First-principles data

## α-GeSe in Pnma, Nb on Ge's site
HSE06 results
zero phonon line (electron capture at charge +1): 0.89 eV
relaxation energy (electron capture at charge +1): 0.60 eV
mean phonon energy (electron capture at charge +1): 11 meV
lower bound on the Huang Rhys factor (electron capture at charge +1): 56.1
classical barrier to nonradiative capture (electron capture at charge +1): 0.04 eV

## CdI2-type HfS2, Pd in an interstitial position
HSE06 results
remark: a lower state may be missing; a charge may not be stable; this method missed its lab check on levels
zero phonon line (electron capture at charge +1): 1.10 eV
relaxation energy (electron capture at charge +1): 0.72 eV

## cubic BAs in F-43m, Sr on B's site
r2SCAN with HSE06 band edges results
remark: this method missed its lab check on levels
zero phonon line (hole capture at charge -1): 1.00 eV

## rhombohedral YOF in R-3m, Co on Y's site
HSE06 results
remark: this method missed its lab check on levels
zero phonon line (electron capture at charge 0): 4.16 eV
relaxation energy (electron capture at charge 0): 1.57 eV
mean phonon energy (electron capture at charge 0): 63 meV
lower bound on the Huang Rhys factor (electron capture at charge 0): 25.0
classical barrier to nonradiative capture (electron capture at charge 0): 1.07 eV
emission peak if radiative (electron capture at charge 0): 2.59 eV